{"formula": "Gd₂CHF", "sg": "P3m1, no. 156", "xc": "r²SCAN", "ΔE_f [eV per atom]": -1.57}
{"formula": "Ba4AgBiTe2", "sg": "I4/mmm", "xc": "r²SCAN+rVV10", "ΔE_f [eV per atom]": -1.36}
{"formula": "Mn₂Fe₂CoAl₂", "sg": "I4/mmm, no. 139", "xc": "r²SCAN", "ΔE_f [eV per atom]": -0.18}
{"formula": "TlRhF₄", "sg": "C2/c, no. 15", "xc": "r²SCAN", "ΔE_f [eV per atom]": -1.90}